According to r2SCAN+rVV10//rev-vdW-DF2, C overlayer of adatoms on Si-terminated TaSi₂(101̄2) (slab area 1.53 × 10⁻¹⁴ cm² per cell) (remark: not checked against measurements; the surface itself rearranges) has an E_f per adsorbate at 0.7 nm⁻² (average, referenced to CH₄(g) and H₂(g)) of 2.09 eV, an E_f per adsorbate at 2.0 nm⁻² (average, referenced to CH₄(g) and H₂(g)) of 2.05 eV, an E_f per adsorbate at 3.9 nm⁻² (average, referenced to CH₄(g) and H₂(g)) of 2.08 eV, an E_f per adsorbate at 5.9 nm⁻² (average, referenced to CH₄(g) and H₂(g)) of 2.13 eV and an E_f per adsorbate at 10.5 nm⁻² (average, referenced to CH₄(g) and H₂(g)) of 2.29 eV.
At the HSE06-D3(BJ)//r2SCAN+rVV10 level, (dimethylamino)trimethylsilane adsorbed on (101)-oriented α-cristobalite SiO₂ with surface Si–H species at an areal density of 4.9 nm⁻² (1.63 nm² of surface per supercell) (remark: not checked against measurements) shows an adsorption energy for molecular (undissociated) adsorption, negative if favorable of -0.52 eV.